{"formula": "adsorbate-free Ge(100) with buckled Ge-Ge dimers in a p(2×2) arrangement", "case": "surface Ge atom (bonded to 3 Ge, and to N of the adsorbate; 0.7 Å below the adsorbate-free surface's top heavy atom) beside intact adsorbed NH3, adsorbate coverage of 0.78 per nm²", "xc": "r2SCAN on r2SCAN+rVV10 geometries", "ground-state Bader charge of Ge [e]": 0.24, "Bader charge on core-ionised Ge, counting the hole's positive charge [e]": 0.05}